{"formula": "OH-terminated α-cristobalite SiO2(101) with 4.9 single Si-OH groups per nm²", "case": "band of the O-H stretch of hydrogen-bonded OH bonded to Si (the lower in wavenumber of 2 such; one mode per cell) at the reacting site after the step Hf-O-H* + ZnEt2 → Hf-O-ZnEt* + C2H6 (earlier: HfCl4 binds at O-H and loses Cl as HCl, then H2O replaces the grafted group's Cl with OH, releasing HCl (three times)), supercell cross-section 1.6 nm²", "xc": "rev-vdW-DF2", "remark": "not checked against measurements; the product may have lower forms", "infrared intensity (per cell, field normal to the surface) [km/mol]": 330}